[r2SCAN] Ti3IrO (space group Pnma), (100) surface: surface energy γ = 2.01 J/m²